Relaxed structures from a DFT study of a neutral N atom on As's site in clean GaAs(111)B-2×2

They can include metastable forms and reference structures, such as a clean host or a free molecule. Learned potentials proposed many of the starting structures, and made any amorphous part.

A slab (As71Ga60H18N), relaxed in r2SCAN+rVV10 with the first 45 atoms held:
150
Lattice="13.834 0 0 6.917 11.9806 0 0 0 32.5" pbc="T T F"
H 12.394 0.087 6
H 0.795 1.204 6
H 7.562 2.704 6
H 5.477 4.08 6
H 7.712 5.197 6
H 14.479 6.697 6
H 12.394 8.073 6
H 14.628 9.191 6
H 7.562 10.691 6
As 0 0 6.51
As 6.917 3.994 6.51
As 13.834 7.987 6.51
H 6.917 0 7.4
H 3.458 1.997 7.4
H 10.375 1.997 7.4
H 13.834 3.994 7.4
H 3.459 5.99 7.4
H 10.376 5.99 7.4
H 6.917 7.987 7.4
H 10.376 9.984 7.4
H 17.293 9.984 7.4
Ga 0 0 8.97
Ga 6.917 0 8.97
Ga 3.458 1.997 8.97
Ga 10.375 1.997 8.97
Ga 6.917 3.994 8.97
Ga 13.834 3.994 8.97
Ga 3.459 5.99 8.97
Ga 10.376 5.99 8.97
Ga 6.917 7.987 8.97
Ga 13.834 7.987 8.97
Ga 10.376 9.984 8.97
Ga 17.293 9.984 8.97
As 2.306 0 9.785
As 9.223 0 9.785
As 5.764 1.997 9.785
As 12.681 1.997 9.785
As 2.306 3.994 9.785
As 9.223 3.994 9.785
As 5.764 5.99 9.785
As 12.681 5.99 9.785
As 9.223 7.987 9.785
As 16.14 7.987 9.785
As 5.764 9.984 9.785
As 12.681 9.984 9.785
Ga 9.221 0.007 12.2
Ga 5.773 2.014 12.225
Ga 12.69 1.981 12.226
Ga 2.304 3.987 12.2
Ga 5.788 5.987 12.221
Ga 12.702 6.015 12.225
Ga 9.201 7.987 12.196
Ga 5.788 9.988 12.221
Ga 12.703 9.96 12.225
Ga 9.181 4.025 12.263
Ga 16.156 7.987 12.264
Ga 9.181 11.948 12.263
As 1.152 1.996 13.049
As 8.068 1.997 13.049
As 4.607 4 13
As 11.527 4.004 12.997
As 15.002 5.981 13.049
As 11.514 7.987 13
As 15.002 9.993 13.049
As 11.527 11.971 12.997
As 18.441 11.975 13
As 8.046 6.048 13.126
As 4.673 7.987 13.08
As 8.045 9.926 13.125
Ga 11.53 0.001 15.419
Ga 4.613 3.993 15.419
Ga 11.53 7.987 15.42
Ga 1.14 1.947 15.488
Ga 8.057 2.047 15.488
Ga 11.495 4.031 15.454
Ga 15.038 6.003 15.488
Ga 15.038 9.972 15.488
Ga 11.495 11.944 15.454
Ga 7.891 6.302 15.603
Ga 4.973 7.987 15.58
Ga 7.892 9.674 15.602
As 3.471 2.007 16.246
As 10.388 1.987 16.247
As 3.564 6.022 16.243
As 10.302 6.06 16.241
As 10.303 9.914 16.242
As 17.399 9.951 16.243
As 6.914 0 16.312
As 13.831 3.993 16.312
As 6.893 4.097 16.251
N 6.916 7.987 16.289
As 13.819 7.987 16.256
As 6.893 11.877 16.25
Ga 6.916 7.987 18.365
Ga 13.768 0 18.675
Ga 3.489 2.039 18.682
Ga 10.406 1.955 18.683
Ga 6.851 3.994 18.675
Ga 3.496 5.935 18.67
Ga 10.413 6.046 18.669
Ga 13.783 7.987 18.689
Ga 10.412 9.929 18.669
Ga 17.33 10.04 18.67
Ga 6.915 0 18.775
Ga 13.832 3.994 18.775
As 9.222 3.998 19.262
As 16.147 7.987 19.262
As 9.221 11.976 19.262
As 5.794 6.039 19.481
As 9.17 7.987 19.472
As 5.794 9.934 19.481
As 9.233 0 19.584
As 5.762 2.004 19.593
As 12.679 1.989 19.594
As 2.316 3.993 19.584
As 12.678 5.997 19.594
As 12.678 9.976 19.594
Ga 2.313 0.011 21.623
Ga 9.23 3.984 21.623
Ga 16.13 7.988 21.623
Ga 5.696 5.872 21.986
Ga 9.362 7.986 21.98
Ga 19.533 10.102 21.986
Ga 12.597 1.833 22.072
Ga 5.682 2.161 22.071
Ga 2.492 4.002 22.065
Ga 12.584 6.146 22.071
Ga 12.581 9.828 22.072
Ga 16.327 11.971 22.065
As 4.526 0.007 22.641
As 1.203 1.926 22.64
As 8.122 2.068 22.638
As 11.443 3.987 22.641
As 8.115 5.915 22.598
As 15.027 6.069 22.638
As 18.359 7.987 22.599
As 15.026 9.906 22.639
As 8.117 10.059 22.597
As 4.639 4.041 23.181
As 11.473 7.986 23.181
As 18.474 11.931 23.181
As 8.494 2.777 24.95
As 8.494 5.261 24.925
As 15.452 6.746 24.95
As 17.604 7.986 24.926
As 8.492 10.715 24.924
As 1.577 1.218 24.951
As 10.644 4.017 24.952
As 15.453 9.228 24.951
As 10.643 11.957 24.952
